Computed values

According to r2SCAN+rVV10 with HSE06 band edges, cubic ZrO2(111) contacted by cubic TiN(100) (remark: this method failed a lab check: a barrier's change between two metals on one substrate) has an n-type barrier height of 0.375 eV and a p-type barrier height of 4.62 eV. Measurements on TiN on ZrO2 find a Schottky barrier for electrons of 2 eV (film, in ZrO2/SrO/ZrO2 capacitor stack, approximate, internal photoemission).

According to r2SCAN+rVV10 with HSE06 band edges, cubic Rb2SnCl6(111) contacted by fcc Au(111), lattice match 2 (remark: this method failed a lab check: a barrier's change between two metals on one substrate) has an n-type barrier height of 0.762 eV and a p-type barrier height of 3.01 eV.

According to r2SCAN+rVV10 with HSE06 band edges, ML arsenene in contact with IrTe2 (remark: this method failed a lab check: a barrier's change between two contacts, against spectra) has an n-type barrier height of 0.961 eV and a p-type barrier height of 1.14 eV.

At the r2SCAN+rVV10 with HSE06 band edges level, Fm-3m Au(111) on P63/m Si3N4(10-10) (remark: this method failed a lab check: a barrier's change between two metals on one substrate) shows an n-type barrier height of 4.39 eV and a p-type barrier height of 1.40 eV. In experiments on Au on Si3N4 (amorphous), the Schottky barrier for holes is 1.5 eV (film).

At the r2SCAN+rVV10 with HSE06 band edges level, tetragonal HfO2(100) contacted by orthorhombic V2B3(010) (remark: this method failed a lab check: a barrier's change between two metals on one substrate) shows an n-type barrier height of 2.33 eV and a p-type barrier height of 3.97 eV.

According to r2SCAN+rVV10 with HSE06 band edges, chalcopyrite CuBS2(103) contacted by fcc Co(111) (remark: this method failed a lab check: a barrier's change between two metals on one substrate) has an n-type barrier height of 1.23 eV and a p-type barrier height of 1.50 eV.

At the r2SCAN+rVV10 with HSE06 band edges level, Im-3m Fe(110) on P42/mnm MgF2(100) (remark: this method failed a lab check: a barrier's change between two metals on one substrate) shows an n-type barrier height of 2.87 eV and a p-type barrier height of 6.76 eV.

At the r2SCAN+rVV10 with HSE06 band edges level, cubic C(100) contacted by hexagonal MnAs(10-10) (remark: this method failed a lab check: a barrier's change between two metals on one substrate) shows an n-type barrier height of 4.34 eV and a p-type barrier height of 0.962 eV.

At the r2SCAN+rVV10 with HSE06 band edges level, I4/mmm Pt2Si(100) on P63mc ZnS(10-10) (remark: this method failed a lab check: a barrier's change between two metals on one substrate) shows an n-type barrier height of 1.60 eV and a p-type barrier height of 1.84 eV.

At the r2SCAN+rVV10 with HSE06 band edges level, tetragonal RbN3(100) contacted by fcc Ag(110), lattice match 3 (remark: this method failed a lab check: a barrier's change between two metals on one substrate) shows an n-type barrier height of 2.50 eV and a p-type barrier height of 3.06 eV.

According to r2SCAN+rVV10 with HSE06 band edges, trigonal BaMg2P2(10-11) contacted by β-WP2(010), lattice match 2 (remark: this method failed a lab check: a barrier's change between two metals on one substrate) has an n-type barrier height of 1.17 eV and a p-type barrier height of 0.591 eV.

At the r2SCAN+rVV10 with HSE06 band edges level, rhombohedral Ba2NF(10-14) contacted by MAX-phase Zr2InN(0001) (remark: this method failed a lab check: a barrier's change between two metals on one substrate) shows an n-type barrier height of 0.155 eV and a p-type barrier height of 1.68 eV.